Q: What does r2SCAN give for a neutral S-site vacancy (V_S) (site 1 of 3) in Pb8S5Se3 in P-1 (32-site supercell)?
A: The mean outward NN displacement Δr around the defect is -0.050 Å and the displacement d_max of the most displaced host atom is 0.063 Å.

Q: What does r2SCAN-L give for a neutral Rb-site vacancy (V_Rb) in Rb2Ag2ZrSe2Te2 in C2 (36-site supercell)?
A: The computed largest energy gap near the Fermi level is 1.978 eV and the computed gap between the highest occupied and lowest unoccupied levels is 0.000 eV.

Task: estimate the HSE06 result for Pb substituting for Sn in SnS2 in I41/amd (1 in 8).
Answer: computed largest energy gap near the Fermi level 1.191 eV and computed gap between the highest occupied and lowest unoccupied levels 1.191 eV
In the lab, SnS2 (P-3m1) shows a band gap of 2.1 eV (n-type).

Q: What does PET-OMat-S (machine-learned potential) give for substitutional Ni on the Pt site (Ni_Pt) in Ir2Pt in Cmcm (site fraction 1/12)?
A: The ΔE_sub is -0.1 eV.

Task: estimate the vdW-DF2 result for Hf4SSe6Te in Cm (remark: doubtful: it includes the strain energy of another functional's geometry).
Answer: ΔE_f -1.3 eV atom⁻¹

Task: estimate the rMS-RPBEl result for Hf2ZrC3 in I4/mmm.
Answer: N(E) within ~0.2 eV of E_F 0.133 states/eV per atom

Task: estimate the r2SCAN+SOC result for a neutral Cu-site vacancy (V_Cu) (site 1 of 2) in Ti2IrPtCu2Al2 in P-4m2 (vs. pure elements, 32 atoms/cell) (remark: doubtful: it includes the strain energy of another functional's geometry).
Answer: ΔE_f 0.2 eV

Q: What does SCAN+rVV10 give for the ScNiGe (010) surface in Pnma (film 6.1 angstroms in thickness) (remark: doubtful: it includes the strain energy of another functional's geometry)?
A: The E_surf is 2.1 J/m2.

Q: What does optPBE-vdW give for substitutional Ga on the Sn site (Ga_Sn) in Pb4SnSeTe4 in R-3m (site fraction 1/4) (remark: doubtful: it includes the strain energy of another functional's geometry)?
A: The ΔE_sub is 0.5 eV.

Q: What does LDA give for the YRhPdZn (110) surface in F-43m (film 6.8 angstroms in thickness) (remark: doubtful)?
A: The N(E) within ~0.2 eV of E_F is 0.511 states/eV per atom.

Task: estimate the LDA result for the Ta4CoAl (101) surface in P4/mcc (film 7.8 angstroms in thickness).
Answer: work function 4.5 eV

Q: What does LDA give for the Zr2NbAu (110) surface in P4/mmm (film 9.7 angstroms in thickness)?
A: The N(E) within ~0.2 eV of E_F is 1.259 states/eV per atom.

Task: estimate the HSE06 result for the (11-20) surface of alpha-Ga2O3 in R-3c (10.0 Å film).
Answer: conduction band minimum below the vacuum level 4.9 eV
In experiments on Ga2O3 (β), the electron affinity is 4 eV (bulk).

Q: What does PET-OMat-S (machine-learned potential) give for substitutional P on the Se site (P_Se) (site 3 of 6) in Hf2Se3 in Cc (site fraction 1/24)?
A: The ΔE_sub is 0.2 eV.

Q: What does r2SCAN give for a neutral Cd-site vacancy (V_Cd) in MgCdZn2O4 in Cmmm (vs. pure elements, 32 atoms/cell)?
A: The ΔE_f is 4.4 eV.

Q: What does HSE06 give for a neutral Cr-site vacancy (V_Cr) in Hf2TiCrN4 in I-4m2 (32-site supercell)?
A: The N(E) within ~0.4 eV of E_F is 0.208 states/eV per atom, the spin polarization P close to the Fermi level is 0.90 % and the largest local magnetic moment (spin contribution) is 2.988 μB.

Q: What does r2SCAN give for CoPdNi4 in C2/m?
A: The net magnetization is 0.9 μB/atom.

Task: estimate the optB88-vdW result for the Au2Zn2Al (110) surface in Cmc2_1 (film 12.5 angstroms in thickness).
Answer: computed E_g 0.0 eV

Q: What does SevenNet-0 (machine-learned potential) give for the Ti2VPd8 (100) surface in C2/m (film 13.1 angstroms in thickness)?
A: The E_surf is 1.6 J/m2.

Q: What does PET-OMat-S (machine-learned potential) give for BaNiSn in P2_13?
A: The average volume per atom is 29 Å^3/atom.

Task: estimate the EAM (force field) result for CoFePdNi in P2/m.
Answer: average volume per atom 12 Å^3/atom

Q: What does r2SCAN-L give for PtTe2 in P-3m1?
A: The N(E) within ~0.4 eV of E_F is 0.389 states/eV per atom.

Task: estimate the HSE06 result for Ba4As2O in I4mm.
Answer: computed E_g 1.3 eV

Q: What does HSE06 give for Mg8C8GeN15 in C2/m (far pair)?
A: The computed largest energy gap near the Fermi level is 1.746 eV, the computed gap between the highest occupied and lowest unoccupied levels is 1.106 eV, the total spin moment per cell is 2 μB and the largest local magnetic moment (spin contribution) is 0.302 μB.

Q: What does r2SCAN give for Ta substituting for Zr in LaZrSi in P4/nmm (1 in 8)?
A: The N(E) within ~0.4 eV of E_F is 1.041 states/eV per atom.

Q: What does PBEsol give for the MnFeAs (10-10) surface in P-62m (film 10.7 angstroms in thickness)?
A: The E_surf is 1.9 J/m2.

Task: estimate the r2SCAN result for Br substituting for Se in Hf6CoSe2 in P31m (1 in 6).
Answer: lattice constant a 7.456 Å, length of lattice vector c 3.493 Å, mean dopant–neighbour distance over the 9 closest atoms 2.900 Å and ΔV/V (per-atom volumes) 0.497 %

Q: What does mBEEF give for Ba2TaNbO6 in Fm-3m?
A: The average volume per atom is 14 Å^3/atom.

Task: estimate the HSE06 result for substitutional Fe on the Cu site (Fe_Cu) in ZrCuGa in Pnma (site fraction 1/8) (remark: doubtful: this method may have relaxed the cell to another structure than the given one).
Answer: ΔE_sub 1.1 eV

Q: What does HSE06 give for the (100) surface of LaRhPdGa2 in P4/nmm (6.5 Å film) (remark: doubtful: it includes the strain energy of another functional's geometry)?
A: The E_surf is 1.3 J/m2.

Task: estimate the PBEsol result for Cs2SnBr4I2 in I4/mmm.
Answer: c44 7.36 GPa, VRH Poisson's ratio 0.282, polycrystalline longitudinal sound velocity 1.983 km/s, speed of sound (shear waves, polycrystal) 1.092 km/s and elastic-constant Debye temperature T_D 107.9 K

Task: estimate the PBEsol result for Co4Pt3Pd2Ni in P4/mmm.
Answer: N(E) within ~0.2 eV of E_F 1.108 states/eV per atom, spin polarization P close to the Fermi level -63.41 %, polycrystalline shear modulus in the Voigt-Reuss-Hill approximation 114.8 GPa, VRH Young's modulus 296.1 GPa, c11 436.5 GPa and c12 108.5 GPa